Computed values

[r2SCAN] Ti3Ga (space group I4/mmm): mean Bader charge on titanium atoms = 0.53 e, mean Bader charge on gallium atoms = -1.58 e
[r2SCAN] Mg₁₄ZrGa (space group Amm2, orthorhombic): mean Bader charge on magnesium atoms = 0.52 e, mean Bader charge on zirconium atoms = -3.94 e, mean Bader charge on gallium atoms = -2.41 e
[r2SCAN] LaMgSi (space group P4/nmm, tetragonal): mean Bader charge on lanthanum atoms = 1.15 e, mean Bader charge on magnesium atoms = 1.49 e, mean Bader charge on silicon atoms = -2.64 e
[r2SCAN+rVV10] C₁₄H₁₉NO₃ (space group Cc, monoclinic): mean Bader charge on carbon atoms = 0.25 e, mean Bader charge on hydrogen atoms = 0.08 e, mean Bader charge on oxygen atoms = -1.22 e, mean Bader charge on nitrogen atoms = -1.30 e
[r2SCAN] AgMgF6 (space group P-1): mean Bader charge on silver atoms = 1.84 e, mean Bader charge on magnesium atoms = 1.80 e, mean Bader charge on fluorine atoms = -0.61 e
[r2SCAN] Sc₂FeAl (space group P4/mmm, tetragonal): mean Bader charge on scandium atoms = 1.35 e, mean Bader charge on iron atoms = -1.51 e, mean Bader charge on aluminum atoms = -1.20 e
[r2SCAN+U] TlZn₂PuCl₈ (space group R-3, rhombohedral): mean Bader charge on thallium atoms = 0.84 e, mean Bader charge on zinc atoms = 1.18 e, mean Bader charge on plutonium atoms = 2.10 e, mean Bader charge on chlorine atoms = -0.66 e
[r2SCAN+rVV10] C₆H₁₈N₁₆O₆ (space group P-1, triclinic): mean Bader charge on carbon atoms = 1.45 e, mean Bader charge on hydrogen atoms = 0.50 e, mean Bader charge on oxygen atoms = -0.75 e, mean Bader charge on nitrogen atoms = -0.83 e
[r2SCAN] CsRbHgF₆ (space group P3m1, trigonal): mean Bader charge on cesium atoms = 0.95 e, mean Bader charge on rubidium atoms = 0.93 e, mean Bader charge on mercury atoms = 1.78 e, mean Bader charge on fluorine atoms = -0.61 e
[r2SCAN] Sc₃Ag₈ (space group C2/m, monoclinic): mean Bader charge on scandium atoms = 1.58 e, mean Bader charge on silver atoms = -0.59 e
[r2SCAN+rVV10] YCoB (space group P4/nmm, tetragonal): mean Bader charge on yttrium atoms = 1.25 e, mean Bader charge on cobalt atoms = -0.26 e, mean Bader charge on boron atoms = -0.99 e
[r2SCAN] V₅Al₂C₃ (space group R-3m, rhombohedral): mean Bader charge on vanadium atoms = 1.14 e, mean Bader charge on aluminum atoms = -0.26 e, mean Bader charge on carbon atoms = -1.72 e